Within BEEF-vdW, monoclinic RbGeH2 (space group C2) is found to have a mean electron effective mass of 0.42 electron masses.
Within mBEEF, rhombohedral Ba4MgTe5 (space group R-3m) is found to have a mean electron effective mass of 0.44 electron masses.
Within HSE06, monoclinic CdHgZnSe3 (space group Cm) is found to have a mean electron effective mass of 0.08 electron masses.
Within PBEsol, CuHg2AlS4 (space group I-4) (remark: doubtful: the gap is so narrow that the bands may be inverted) is found to have a mean electron effective mass of 0.05 electron masses.
rhombohedral Mg2YNbO6 (space group R3) was studied in PBEsol (remark: doubtful), where its mean electron effective mass equals 2.01 electron masses.
Within MS1, rhombohedral K2AuH (space group R-3m) (remark: doubtful) is found to have a mean electron effective mass of 0.48 electron masses.
cubic La4InAgS8 (space group F-43m) was studied in r2SCAN, where its mean electron effective mass equals 0.30 electron masses.
YGaN2 (space group P2/m) was studied in r2SCAN, where its mean electron effective mass equals 0.16 electron masses.